Simulation summary

r²SCAN predicts that the (021) surface of Mn8CoNiPt6 (Cmcm) has a surface formation energy of 1.75 J/m^2.
r²SCAN gives the (0001) surface of KInB2N2 (P63/mmc) a surface formation energy of 0.03 J/m^2.
r2SCAN+rVV10 predicts that the CaO2 (111) surface (C2/c) has a surface formation energy of 0.88 J/m^2.
r²SCAN gives the (011) surface of Sr5O2(AsO4)2 (P21) (remark: may be polar) a surface formation energy of 0.80 J/m^2.
r²SCAN predicts that the C2PbSnTi2V (0001) surface (P3m1) has a surface formation energy of 0.20 J/m^2.
r²SCAN predicts that the (100) surface of SrCa12Bi4Se2Br10 (I4/mmm) has a surface formation energy of 0.31 J/m^2.
r2SCAN+rVV10 gives the AlI12LiZr6 (11-20) surface (R-3) a surface formation energy of 0.25 J/m^2.
r²SCAN predicts that the MgO4SiSr (110) surface (Pnma) has a surface formation energy of 1.26 J/m^2.
r²SCAN gives the Ag35La (100) surface (P4/mmm) a surface formation energy of 0.98 J/m^2.
r2SCAN+rVV10 predicts that the Ge6NiSc2 (110) surface (Cmce) (spin-restricted) has a surface formation energy of 1.40 J/m^2.
r²SCAN predicts that the (01-15) surface of NdPa4O10 (R-3m) has a surface formation energy of 0.86 J/m^2.
r²SCAN predicts that the CsO6Te2 (10-11) surface (R-3m) (remark: may be polar) has a surface formation energy of 0.97 J/m^2.
PBEsol predicts that the Al2BeC2 (110) surface (I-42d) has a surface formation energy of 2.12 J/m^2.
r²SCAN gives the Fe2MnNi (100) surface (P4/mmm) a surface formation energy of 2.21 J/m^2.
r²SCAN predicts that the Cu6GaGe (113) surface (P4/mmm) has a surface formation energy of 1.22 J/m^2.
PBEsol gives the Al3Ge2Pt6Si (30-2) surface (P21) a surface formation energy of 1.44 J/m^2.
r²SCAN predicts that the Ga2GeHfLu2Mg2O12 (110) surface (Ibca) (remark: may be polar) has a surface formation energy of 1.73 J/m^2.
r²SCAN gives the AlLu3O6 (110) surface (Cmc21) a surface formation energy of 1.17 J/m^2.
r²SCAN predicts that the GaNbNi6 (111) surface (Pm-3m) (spin-restricted) has a surface formation energy of 2.19 J/m^2.
r2SCAN+rVV10 predicts that the (10-10) surface of RaTiO3 (P63/mmc) has a surface formation energy of 1.55 J/m^2.
r2SCAN+U predicts that the CrGaO3 (10-14) surface (R32) has a surface formation energy of 1.94 J/m^2.
r2SCAN+rVV10 gives the (010) surface of GeS2 (I212121) a surface formation energy of 0.43 J/m^2.
r²SCAN predicts that the (101) surface of BeSiAs2 (P21) (remark: may be polar) has a surface formation energy of 0.81 J/m^2.
r2SCAN+rVV10 gives the Ag3P6Si3Sn2 (100) surface (I-43m) (remark: may be polar) a surface formation energy of 1.11 J/m^2.